Within PBEsol, tetragonal TaIrRhZn intermetallic in No. 119 (uniaxial [001] strain of +0.75%) is found to have a wavenumber of the lowest-lying optical phonon at the Brillouin zone centre (negative if imaginary) of 132.4 1/cm.
Within PET-MAD-S 1.6 (machine-learned potential), monoclinic lead cadmium tin selenide PbCdSn2Se4 in No. 10 (+1.5% [100] uniaxial strain, lateral dimensions fixed) is found to have a wavenumber of the lowest-lying optical phonon at the Brillouin zone centre (negative if imaginary) of -30.64 1/cm.
Within LDA, laitakarite (Bi4Se2S) (P = 4.5 GPa) is found to have a wavenumber of the lowest-lying optical phonon at the Brillouin zone centre (negative if imaginary) of 40.10 1/cm.
triclinic As1 Ga1 S1 Se3 in No. 1 was studied in PBEsol, where its wavenumber of the lowest-lying optical phonon at the Brillouin zone centre (negative if imaginary) equals 40.89 1/cm.
InGa3SbAs3 in Amm2 (at 1 GPa) was studied in r2SCAN, where its wavenumber of the lowest-lying optical phonon at the Brillouin zone centre (negative if imaginary) equals 47.38 1/cm.
rhombohedral barium tin telluride BaSnTe2 in No. 166 was studied in PET-OMat-S (machine-learned potential), where its wavenumber of the lowest-lying optical phonon at the Brillouin zone centre (negative if imaginary) equals 42.76 1/cm.
Within MACE-MPA-0 (machine-learned potential), cubic gadolinium scandium nitride Gd3ScN in No. 221 is found to have a wavenumber of the lowest-lying optical phonon at the Brillouin zone centre (negative if imaginary) of 84.46 1/cm.
Within HSE06+D3(BJ), monoclinic Br2 Cl1 Nb1 O1 in No. 5 (uniaxial [100] strain of -2.4%) is found to have a wavenumber of the lowest-lying optical phonon at the Brillouin zone centre (negative if imaginary) of 44.28 1/cm.
Within PBEsol, K2NiF4-type Ca2SiO4 in I4/mmm (+3% shear strain between [001] and [100]) is found to have a wavenumber of the lowest-lying optical phonon at the Brillouin zone centre (negative if imaginary) of 192.6 1/cm.
Within PBEsol, trigonal rubidium lithium tin chloride RbLiSnCl6 in No. 149 (under biaxial strain of -0.8% in the (0001) plane) is found to have a wavenumber of the lowest-lying optical phonon at the Brillouin zone centre (negative if imaginary) of 47.91 1/cm.
Within r2SCAN, BeLi2Br4 in I-42m is found to have a wavenumber of the lowest-lying optical phonon at the Brillouin zone centre (negative if imaginary) of 47.66 1/cm, an ε_∞ (isotropic average) of 2.758, a polarization-averaged long-wavelength refractive index of 1.661 and an optical birefringence (extraordinary minus ordinary) of 0.008.
Within r2SCAN, tetragonal MnFeZn4 intermetallic in No. 123 (uniaxial [100] strain of +0.8%) is found to have a wavenumber of the lowest-lying optical phonon at the Brillouin zone centre (negative if imaginary) of 86.55 1/cm.